Calculations on Sn_6 on fully CH3-terminated Si(111) (one CH3 on each top Si atom) (lowest heaped or upright form) with r²SCAN+rVV10 yield a shortest Sn-Sn distance in the cluster of 2.87 angstrom, a closest contact with a surface H atom of 3.28 angstrom, a Q_Bader of the cluster of 0.05 e, a net Hirshfeld spin moment of the cluster of 0.0 μB and an adhesion energy of the cluster to the support, without cluster relaxation energy (positive = attractive) of 0.47 eV.